Formula; Space group; Case; Method; Result
rock-salt ZnO; Fm-3m, #225; Sn_Zn center, 1 in 27; GGA-PBEsol; substitution energy E_sub 1.97 eV
ordered Ge0.75Si0.25C; Pm, #6; -; r²SCAN; "cell parameter a 4.649 Å; b-axis length 2.876 Å; lattice parameter c 7.299 Å"